DFT results

α-quartz SiO2(0001) slab carrying 9.7 geminal silanols per nm², onto which 2.8 HCl per nm² were placed, one impact of a neutral 50 eV Ar atom, incident along the normal, on a line that passes 1.88 Å from Cl 2.1 Å above the top and 0.48 Å from H 0.6 Å above the top, slab at 0 K; r²SCAN molecular dynamics (remark: one trajectory, not a mean); minimum projectile–Cl separation during the impact 2.04 Å; minimum projectile–H separation during the impact 1.54 Å; minimum projectile–O separation during the impact 1.49 Å; minimum projectile–Si separation during the impact 2.49 Å